formula	system	functional	remark	infrared intensity per cell for polarization perpendicular to the surface [km/mol]
amorphous SiO2 with 4.1 OH per nm²	band of the antisymmetric C-H stretch of CH3 bonded to N (the higher in wavenumber of 2 such; 4 modes per cell) at the reacting site after the step O-H* + SiMe2(NMe2)2 → O-SiMe(NMe2)2* + CH4, 1.5 nm² cell	r2SCAN+rVV10	not checked against measurements; one small patch, and a learned potential made the glass; the product may have lower forms	7.3
Si(100)-(2×1), with one OH and one H on each dimer, and every OH on the same side of the row	band of the antisymmetric C-H stretch of CH2 bonded to C and N (the lower in wavenumber of 2 such; one mode per cell) at the reacting site after the step O-H* + Hf(NEtMe)4 → O-Hf(NEtMe)3* + HNEtMe, 1.2 nm² cell	r2SCAN+rVV10	not checked against measurements; this method's intensities are noisy on Si and Ge, and weak ones by twofold or more; the product may have lower forms	7.0
(0001) surface of β-Si₃N₄ bearing 6.0 NH₂ and 6.0 NH per square nanometer	band of the scissor of NH2 bonded to two Si (one mode per cell) at the reacting site after the step N-MoF5* + NH3 → N-MoF4(NH2)* + HF (earlier: MoF6 binds at N-H and loses F as HF; one surface proton had also moved), in-plane cell area of 1.5 nm²	r2SCAN+rVV10	not checked against measurements; the product may have lower forms	32